DFT results

compound; space group; theory; remark; result; experiment
tetragonal NiMn4F10; P42/mnm; a study of an altermagnet's splitting in HSE06 (with r2SCAN+U's k-mesh correction); from a coarse k-mesh; HSE06 mean altermagnetic band splitting 0.054 eV; -
cubic LiMnPdSi; F-43m; r2SCAN; -; "max. atomic moment 3.94 Bohr magnetons; saturation magnetic polarisation J_s 0.87 T; spin polarization ratio at the Fermi energy (absolute value) 45 %; E(lowest non-FM order) − E(FM) 144 meV per magnetic atom"; -
TlSmTe2; R-3m; r2SCAN+rVV10; -; "mass per unit volume 7.22 g/cm^3; energy relative to competing phases -41 meV atom⁻¹"; density = 7.08 g/cm³ (α-NaFeO2 type, X-ray density)
trigonal BaGdAu2Ge2; P-3m1; r2SCAN; -; enthalpy of formation -0.81 eV/atom; -